First-principles data

According to transition-state theory on rev-vdW-DF2//r2SCAN+rVV10 (no better than guessing on published processes), the initial uptake of bis(cyclopentadienyl)cobalt with no inhibitor on clean Cu(111) vs. a-Si3N4 bearing 4.3 NH2/nm² and 4.3 NH/nm² (precursor supplied at 10 Pa) (remark: this method missed its lab check on sticking probabilities; first steps on ideal surfaces, not a film's selectivity; one patch of a glass that a learned potential made; the slab has a lower form; this approach missed its lab check on selectivity; uptake on Cu(111) may be too high; uptake on Si3N4 may be too low) has a log10 of the uptake rate on Cu(111) over that on Si3N4 (150 °C) of 14.1, a log10 of the uptake rate on Cu(111) over that on Si3N4 (250 °C) of 11.2 and a log10 of the uptake rate on Cu(111) over that on Si3N4 (350 °C) of 8.6.